Calculated properties

According to DFT-PBEsol, Li3Sb in Fm-3m (partner: Li(001)) has a work of adhesion to Li(001) by PBEsol of 0.86 J/m².